DFT results

r2SCANh predicts that a neutral N vacancy (site 2 of 3) in In2Al4N3P3 (P3m1) (48-atom cell) (remark: doubtful) has a net spin moment of the cell of 1 μB.
TASK predicts that a neutral N interstitial (Nᵢ) in cubic NaBa₄B₃N₆ (Im-3m) (calculated in a cell of 28 atoms) has a net spin moment of the cell of 1 μB and a largest spin moment on one atom of 0.348 μB.
r2SCAN+rVV10 predicts that Re replacing Cd (Re_Cd) in ilmenite-type CdSnO₃ (1 of 8 replaced) (remark: doubtful: the moment doesn't fit the electron count, so bands are partly filled on this k-mesh) has a net spin moment of the cell of 2.715 μB and a largest spin moment on one atom of 1.661 μB.
DFT (PBEsol) predicts that Ru replacing Ta (Ru_Ta) (site 4 of 4) in orthorhombic barium tantalum oxide BaTa₆O₁₆ (Amm2) (dopant: Ru, 8.33%) has a net spin moment of the cell of 3 μB and a largest spin moment on one atom of 1.472 μB.
r2SCAN meta-GGA predicts that Cu replacing Ga (Cu_Ga) in chalcopyrite AgGaS₂ (1 of 8 replaced) has a net spin moment of the cell of 1.925 μB and a largest spin moment on one atom of 0.397 μB.
DFT (PBEsol) predicts that Mo replacing vanadium (Mo_V) in orthorhombic tantalum vanadium oxide TaVO₅ (Pnma) (1 of 4 replaced) (remark: doubtful) has a net spin moment of the cell of 0.107 μB and a largest spin moment on one atom of 0.053 μB.
DFT (PBEsol) predicts that Bi replacing Pb (Bi_Pb) in rhombohedral cesium lead bromide CsPbBr₃ (R-3c) (1 of 6 replaced) (remark: doubtful) has a net spin moment of the cell of 0.333 μB and a largest spin moment on one atom of 0.091 μB.
rVV10 predicts that W replacing Ga (W_Ga) in rhombohedral gallium sulfide GaS (R-3m) (1 of 14 replaced) has a net spin moment of the cell of 1 μB and a largest spin moment on one atom of 0.518 μB.
WC gives Nb replacing Ti (Nb_Ti) in orthorhombic magnesium zirconium titanium oxide MgZrTiO₅ (Cmc2₁) (1 of 6 replaced) (remark: doubtful: the moment doesn't fit the electron count, so bands are partly filled on this k-mesh) a net spin moment of the cell of 0.723 μB and a largest spin moment on one atom of 0.233 μB.
DFT (PBEsol) gives Ag replacing Ti (Ag_Ti) in columbite TiO₂ (1 of 8 replaced) (remark: doubtful: the moment doesn't fit the electron count, so bands are partly filled on this k-mesh) a net spin moment of the cell of 0.653 μB and a largest spin moment on one atom of 0.207 μB.
MVS gives Br replacing F (Br_F) (next to 1 Ca and 2 V) in tetragonal calcium vanadium fluoride CaVF₄ (I4₁md) (1 of 16 replaced) a net spin moment of the cell of 11.99 μB and a largest spin moment on one atom of 2.755 μB.
PBEsol+SOC predicts that Co replacing Sn (Co_Sn) in kesterite-type Cu₂ZnSnSe₄ (1 of 5 replaced) (remark: doubtful: the moment doesn't fit the electron count, so bands are partly filled on this k-mesh) has a net spin moment of the cell of 1.495 μB, a largest spin moment on one atom of 1.717 μB and a largest orbital moment on one atom, in size of 0.145 μB.